Calculated properties

Ta<sub>2</sub>Ru<sub>3</sub>Si<sub>2</sub> (tantalum ruthenium silicide) in R3m, No. 160 by DFT (r2SCAN) => ratio of bulk modulus to shear modulus 2.24, longitudinal sound velocity 5.96 km s⁻¹, transverse sound velocity 3.15 km s⁻¹, Debye-averaged speed of sound 3.52 km s⁻¹, Debye temperature 422 K, minimum lattice thermal conductivity 1.1 W/(m·K)
AgMgGaSe3 in Cm by r2SCAN+rVV10 => ratio of bulk modulus to shear modulus 3.67, longitudinal sound velocity 3.96 km s⁻¹, transverse sound velocity 1.77 km s⁻¹, Debye-averaged speed of sound 2.00 km s⁻¹, Debye temperature 203 K, minimum lattice thermal conductivity 0.49 W/(m·K)
CaCr<sub>2</sub>HfO<sub>6</sub> (calcium chromium hafnium oxide) in R3, No. 146 by r2SCAN+U => ratio of bulk modulus to shear modulus 2.01, longitudinal sound velocity 6.85 km s⁻¹, transverse sound velocity 3.74 km s⁻¹, Debye-averaged speed of sound 4.17 km s⁻¹, Debye temperature 557 K, minimum lattice thermal conductivity 1.6 W/(m·K)
CuInZrSe<sub>3</sub> (copper indium zirconium selenide) in P2<sub>1</sub>/m, No. 11 by DFT (r2SCAN) => ratio of bulk modulus to shear modulus 1.73, longitudinal sound velocity 3.35 km s⁻¹, transverse sound velocity 1.91 km s⁻¹, Debye-averaged speed of sound 2.13 km s⁻¹, Debye temperature 218 K, minimum lattice thermal conductivity 0.47 W/(m·K)
Bi2PdAuO6 in P21/c by DFT (r2SCAN) => ratio of bulk modulus to shear modulus 5.37, longitudinal sound velocity 3.46 km s⁻¹, transverse sound velocity 1.34 km s⁻¹, Debye-averaged speed of sound 1.51 km s⁻¹, Debye temperature 186 K, minimum lattice thermal conductivity 0.58 W/(m·K)
langasite-type Ba<sub>3</sub>Ga<sub>2</sub>Ge<sub>4</sub>O<sub>14</sub> by DFT (r2SCAN) => ratio of bulk modulus to shear modulus 2.10, longitudinal sound velocity 5.74 km s⁻¹, transverse sound velocity 3.10 km s⁻¹, Debye-averaged speed of sound 3.46 km s⁻¹, Debye temperature 427 K, minimum lattice thermal conductivity 1.1 W/(m·K)
Ba3CrSn2O9 in C2/m by r2SCAN+U => ratio of bulk modulus to shear modulus 1.53, longitudinal sound velocity 6.59 km s⁻¹, transverse sound velocity 3.90 km s⁻¹, Debye-averaged speed of sound 4.32 km s⁻¹, Debye temperature 541 K, minimum lattice thermal conductivity 1.4 W/(m·K)
Hf2MnPd in P4/mmm by DFT (r2SCAN) (remark: metallic, and in good metals electrons carry most of the heat) => ratio of bulk modulus to shear modulus 2.66, longitudinal sound velocity 4.45 km s⁻¹, transverse sound velocity 2.23 km s⁻¹, Debye-averaged speed of sound 2.50 km s⁻¹, Debye temperature 291 K, minimum lattice thermal conductivity 0.76 W/(m·K)
Y<sub>6</sub>PdSe<sub>5</sub> (yttrium palladium selenide) in C2/m, No. 12 by DFT (r2SCAN) (remark: metallic, and in good metals electrons carry most of the heat) => ratio of bulk modulus to shear modulus 1.66, longitudinal sound velocity 4.69 km s⁻¹, transverse sound velocity 2.71 km s⁻¹, Debye-averaged speed of sound 3.01 km s⁻¹, Debye temperature 310 K, minimum lattice thermal conductivity 0.67 W/(m·K)
NH<sub>4</sub>H<sub>2</sub>PO<sub>3</sub> in P2<sub>1</sub>/c, No. 14 by r2SCAN+rVV10 => ratio of bulk modulus to shear modulus 1.82, longitudinal sound velocity 4.41 km s⁻¹, transverse sound velocity 2.48 km s⁻¹, Debye-averaged speed of sound 2.76 km s⁻¹, Debye temperature 404 K, minimum lattice thermal conductivity 1.3 W/(m·K)
Co(SO4)2 in P1 by r2SCAN+U => ratio of bulk modulus to shear modulus 1.89, longitudinal sound velocity 4.39 km s⁻¹, transverse sound velocity 2.45 km s⁻¹, Debye-averaged speed of sound 2.72 km s⁻¹, Debye temperature 341 K, minimum lattice thermal conductivity 0.91 W/(m·K)
Ti<sub>2</sub>Ni<sub>2</sub>Ir<sub>2</sub>ZnAl in P-4m2, No. 115 by DFT (r2SCAN) (remark: metallic, and in good metals electrons carry most of the heat) => ratio of bulk modulus to shear modulus 2.88, longitudinal sound velocity 5.36 km s⁻¹, transverse sound velocity 2.61 km s⁻¹, Debye-averaged speed of sound 2.93 km s⁻¹, Debye temperature 368 K, minimum lattice thermal conductivity 1.0 W/(m·K)
BaSrSb (barium strontium antimonide) in P4/nmm, No. 129 by r2SCAN+rVV10 (remark: metallic, and in good metals electrons carry most of the heat) => ratio of bulk modulus to shear modulus 1.49, longitudinal sound velocity 3.37 km s⁻¹, transverse sound velocity 2.01 km s⁻¹, Debye-averaged speed of sound 2.22 km s⁻¹, Debye temperature 193 K, minimum lattice thermal conductivity 0.35 W/(m·K)
C2H2KN5O2 in P21/c by r2SCAN+rVV10 => ratio of bulk modulus to shear modulus 2.82, longitudinal sound velocity 3.85 km s⁻¹, transverse sound velocity 1.89 km s⁻¹, Debye-averaged speed of sound 2.12 km s⁻¹, Debye temperature 277 K, minimum lattice thermal conductivity 0.81 W/(m·K)
intermetallic LaMg<sub>2</sub>Ni<sub>3</sub> in P6/mmm, No. 191 by DFT (r2SCAN) (remark: metallic, and in good metals electrons carry most of the heat) => ratio of bulk modulus to shear modulus 1.98, longitudinal sound velocity 4.93 km s⁻¹, transverse sound velocity 2.71 km s⁻¹, Debye-averaged speed of sound 3.02 km s⁻¹, Debye temperature 344 K, minimum lattice thermal conductivity 0.84 W/(m·K)
intermetallic MnPdAu<sub>2</sub> in I-4m2, No. 119 by DFT (r2SCAN) (remark: metallic, and in good metals electrons carry most of the heat) => ratio of bulk modulus to shear modulus 3.11, longitudinal sound velocity 3.87 km s⁻¹, transverse sound velocity 1.84 km s⁻¹, Debye-averaged speed of sound 2.06 km s⁻¹, Debye temperature 243 K, minimum lattice thermal conductivity 0.66 W/(m·K)
Ca<sub>2</sub>Mo<sub>3</sub>O<sub>8</sub> (calcium molybdenum oxide) in P6<sub>3</sub>mc, No. 186 by r2SCAN+U => ratio of bulk modulus to shear modulus 3.30, longitudinal sound velocity 6.10 km s⁻¹, transverse sound velocity 2.84 km s⁻¹, Debye-averaged speed of sound 3.19 km s⁻¹, Debye temperature 397 K, minimum lattice thermal conductivity 1.1 W/(m·K)
C16H22N2 in P-1 by r2SCAN+rVV10 => ratio of bulk modulus to shear modulus 2.45, longitudinal sound velocity 3.99 km s⁻¹, transverse sound velocity 2.05 km s⁻¹, Debye-averaged speed of sound 2.30 km s⁻¹, Debye temperature 342 K, minimum lattice thermal conductivity 1.1 W/(m·K)
Ba<sub>2</sub>DyNbO<sub>6</sub> (barium dysprosium niobium oxide) in Fm-3m, No. 225 by DFT (r2SCAN) => ratio of bulk modulus to shear modulus 1.75, longitudinal sound velocity 6.23 km s⁻¹, transverse sound velocity 3.55 km s⁻¹, Debye-averaged speed of sound 3.95 km s⁻¹, Debye temperature 475 K, minimum lattice thermal conductivity 1.2 W/(m·K)
HfNbAg<sub>2</sub>Ge<sub>4</sub> (hafnium niobium silver germanide) in P4mm, No. 99 by DFT (r2SCAN) (remark: metallic, and in good metals electrons carry most of the heat) => ratio of bulk modulus to shear modulus 1.95, longitudinal sound velocity 4.77 km s⁻¹, transverse sound velocity 2.63 km s⁻¹, Debye-averaged speed of sound 2.94 km s⁻¹, Debye temperature 338 K, minimum lattice thermal conductivity 0.84 W/(m·K)
La2Te5 in Cmcm by r2SCAN+rVV10 (remark: metallic, and in good metals electrons carry most of the heat) => ratio of bulk modulus to shear modulus 1.87, longitudinal sound velocity 3.44 km s⁻¹, transverse sound velocity 1.92 km s⁻¹, Debye-averaged speed of sound 2.14 km s⁻¹, Debye temperature 200 K, minimum lattice thermal conductivity 0.40 W/(m·K)
BiSnSbO<sub>6</sub> in P312, No. 149 by DFT (r2SCAN) => ratio of bulk modulus to shear modulus 2.21, longitudinal sound velocity 5.64 km s⁻¹, transverse sound velocity 2.99 km s⁻¹, Debye-averaged speed of sound 3.35 km s⁻¹, Debye temperature 416 K, minimum lattice thermal conductivity 1.1 W/(m·K)
ZnZrTe<sub>2</sub> (zinc zirconium telluride) in Amm2, No. 38 by DFT (r2SCAN) (remark: metallic, and in good metals electrons carry most of the heat) => ratio of bulk modulus to shear modulus 1.77, longitudinal sound velocity 3.84 km s⁻¹, transverse sound velocity 2.18 km s⁻¹, Debye-averaged speed of sound 2.42 km s⁻¹, Debye temperature 250 K, minimum lattice thermal conductivity 0.55 W/(m·K)
pyrochlore La<sub>2</sub>Hf<sub>2</sub>O<sub>7</sub> by DFT (r2SCAN) => ratio of bulk modulus to shear modulus 1.85, longitudinal sound velocity 6.17 km s⁻¹, transverse sound velocity 3.45 km s⁻¹, Debye-averaged speed of sound 3.84 km s⁻¹, Debye temperature 473 K, minimum lattice thermal conductivity 1.2 W/(m·K)
Ba<sub>2</sub>YAlSe<sub>5</sub> (barium yttrium aluminum selenide) in P-1, No. 2 by r2SCAN+rVV10 => ratio of bulk modulus to shear modulus 1.70, longitudinal sound velocity 3.70 km s⁻¹, transverse sound velocity 2.12 km s⁻¹, Debye-averaged speed of sound 2.36 km s⁻¹, Debye temperature 228 K, minimum lattice thermal conductivity 0.47 W/(m·K)
intermetallic Zr<sub>4</sub>MnPd<sub>3</sub> in P4/mmm, No. 123 by DFT (r2SCAN) (remark: metallic, and in good metals electrons carry most of the heat) => ratio of bulk modulus to shear modulus 4.04, longitudinal sound velocity 4.46 km s⁻¹, transverse sound velocity 1.93 km s⁻¹, Debye-averaged speed of sound 2.18 km s⁻¹, Debye temperature 245 K, minimum lattice thermal conductivity 0.66 W/(m·K)
Ba<sub>2</sub>Y<sub>2</sub>CuPtO<sub>8</sub> in Pnma, No. 62 by DFT (r2SCAN) => ratio of bulk modulus to shear modulus 1.99, longitudinal sound velocity 5.53 km s⁻¹, transverse sound velocity 3.04 km s⁻¹, Debye-averaged speed of sound 3.39 km s⁻¹, Debye temperature 420 K, minimum lattice thermal conductivity 1.1 W/(m·K)
BaSbO<sub>2</sub>Cl in Cmcm, No. 63 by DFT (r2SCAN) => ratio of bulk modulus to shear modulus 2.05, longitudinal sound velocity 3.92 km s⁻¹, transverse sound velocity 2.13 km s⁻¹, Debye-averaged speed of sound 2.38 km s⁻¹, Debye temperature 256 K, minimum lattice thermal conductivity 0.60 W/(m·K)
Ba<sub>2</sub>Cu<sub>2</sub>Cd<sub>2</sub>S<sub>5</sub> (barium copper cadmium sulfide) in C2/m, No. 12 by DFT (r2SCAN) => ratio of bulk modulus to shear modulus 2.11, longitudinal sound velocity 3.97 km s⁻¹, transverse sound velocity 2.14 km s⁻¹, Debye-averaged speed of sound 2.39 km s⁻¹, Debye temperature 249 K, minimum lattice thermal conductivity 0.56 W/(m·K)
intermetallic Rh<sub>5</sub>Sn<sub>7</sub> in I4mm, No. 107 by DFT (r2SCAN) (remark: metallic, and in good metals electrons carry most of the heat) => ratio of bulk modulus to shear modulus 2.18, longitudinal sound velocity 4.75 km s⁻¹, transverse sound velocity 2.53 km s⁻¹, Debye-averaged speed of sound 2.83 km s⁻¹, Debye temperature 312 K, minimum lattice thermal conductivity 0.75 W/(m·K)
C12H13F3N2O5 in P1 by r2SCAN+rVV10 => ratio of bulk modulus to shear modulus 2.68, longitudinal sound velocity 3.95 km s⁻¹, transverse sound velocity 1.97 km s⁻¹, Debye-averaged speed of sound 2.21 km s⁻¹, Debye temperature 316 K, minimum lattice thermal conductivity 1.0 W/(m·K)
LaGaSi (lanthanum gallium silicide) in Pmma, No. 51 by DFT (r2SCAN) (remark: metallic, and in good metals electrons carry most of the heat) => ratio of bulk modulus to shear modulus 1.42, longitudinal sound velocity 5.18 km s⁻¹, transverse sound velocity 3.12 km s⁻¹, Debye-averaged speed of sound 3.45 km s⁻¹, Debye temperature 364 K, minimum lattice thermal conductivity 0.80 W/(m·K)